Sr₂Mn₃As₂O₂ [I4/mmm] by DFT-HSE06 => theoretical electronic band gap 0.00 eV
Ca₄GeS₅, (100) thin film, ≈9-Å-thick layer with the outermost Ca substituted by Zn, indices in the ordered crystal's lattice basis by BLYP => theoretical electronic band gap 2.21 eV
HfTe [P6̄m2], (112̄0) slab, film thickness 9.2 Å by DFT-HSE06 => theoretical electronic band gap 0.00 eV
SnSTe [Imma], (1 1 0) slab, film thickness 11.1 Å by DFT-PBEsol => theoretical electronic band gap 0.16 eV